PBEsol with a finer k-mesh on r²SCAN+rVV10 geometries predicts that a shorted capacitor of polar (Pca21) Hf0.5Zr0.5O2 (001) between W(111) electrodes (8 cation planes thick, ordered alloy, bcc W strained to fit the film, abrupt single-domain model, polarization counted from cubic fluorite) (remark: the same calculation in r2SCAN+rVV10 missed its lab check; the electrode is strained by up to 6.7%; includes any change in the interface's bonding) has an electron barrier change ΔΦ_n upon polarization switching (away from the electrode minus toward it) of -0.57 eV.
binary-encounter-Bethe (BEB) theory on Hartree-Fock orbitals with an ωB97M-V threshold predicts that gaseous IrCp(CO)(SMe2) (name: carbonyl(cyclopentadienyl)(dimethyl sulfide)iridium) (remark: not checked against measurements; Hartree-Fock's electronic state may differ from DFT's) has a 50 eV total electron ionisation (EI) cross-section of 27.4 Å², a 70 eV total electron ionisation (EI) cross-section of 29.0 Å², a 100 eV total electron ionisation (EI) cross-section of 28.3 Å², a 200 eV total electron ionisation (EI) cross-section of 22.5 Å², a 500 eV total electron ionisation (EI) cross-section of 13.3 Å² and a 1000 eV total electron ionisation (EI) cross-section of 8.07 Å².
PBEsol predicts that a Cu monomer on a pseudomorphic Rh monolayer supported on Cu(111) (remark: the added element's arrangement is assumed) has a shortest interatomic distance to Rh at the equilibrium adsorption site (lowest in energy) of 2.46 Å, a Δz from the clean surface's topmost atom, at the most stable binding site of 1.98 Å, a Bader charge at the lowest-energy site of 0.26 e, an adatom local spin magnetic moment, magnitude, by Hirshfeld analysis at the energetically most favorable site of 0.00 Bohr magnetons and an E(hcp) − E(fcc) of 0.000 eV.
optB88-vdW//rev-vdW-DF2 gives the reaction Ti(C2H5)Cl3* + H* → TiCl3* + C2H6* on Al-terminated γ-TiAl(110) (remark: this method puts whole depositions too far uphill) a reaction energy relative to isolated adsorbed species, without coadsorbate interactions of 0.22 eV.
ωB97M-V//ωB97X-D3(BJ) predicts that the electron-induced breakup of a free B(SH) molecule into atomic boron, the SH⁺ cation and 2 outgoing electrons (remark: not checked against measurements) has a thermodynamic threshold energy at 0 K of 14.56 eV.
PBEsol gives rutile TiO2 with 2 Gd for Ti and 1 O vacancy in 16 formula units (lowest arrangement found, stress-free, space group P1, the ideal rutile cell's axes a ≤ b) (remark: not checked against measurements; the rutile cell is partly reconstructed; the rutile cell can't hold a distortion that may lower it; the cell is polar, so this may be a frozen ferroelectric's response; undoped rutile TiO2 comes out much too soft; includes local shifts around the defects) an ionic polarisation using formal charges of 13.7 μC/cm².
B3LYP-D4/C-PCM predicts that the second transition state in the aqueous cleavage of the Si-O bond of SiF3-OAs(OH)2 (a cluster model of arsenic-doped oxide) by HF2⁻ (3 further explicit waters, etchant at 1 mol/L, associative path; at this point: Si-F forms and H transfer) has a Si–O(leaving group) distance of 1.672 Å, an absolute value of the imaginary frequency of 87 1/cm, a forming Si–F bond distance of 2.429 Å and an angle between the forming bond and the leaving-group bond of 82 degrees.
LAK on r²SCAN geometries gives a Ga atom (bonded to 5 O; to 4 O without the defect; 3.51 Å from the defect) at interstitial H (charge -1; as a hydroxyl; nearest metals Zn at 2.3 Å, Zn at 2.6 Å, Zn at 2.6 Å, In at 2.7 Å and Zn at 2.9 Å) in a-InGaZnO₄ model prepared by cooling at 3 K/ps (remark: such values missed their lab check; a learned potential made the glass; metals trap two of the electrons, and in HSE06 such forms are almost never as stable as charge +1; includes a lasting rearrangement of the glass) a ⁷¹Ga quadrupolar coupling constant C_Q of -8.8 MHz.